First-principles data

We ran r2SCAN on Cd4SeTeS2 (Amm2) and found that its V/N is 29 Å³/atom.